Cs2NaFe2S4 [#5] by r2SCAN → maximum magnetic moment on an individual atom 3.39 μB, μ0M 0.00 T, energy of the lowest non-ferromagnetic order relative to the ferromagnetic state -208 meV per magnetic atom
CsTlIn2Te4 [#97] by HSE06 → calculated E_gap 2.12 eV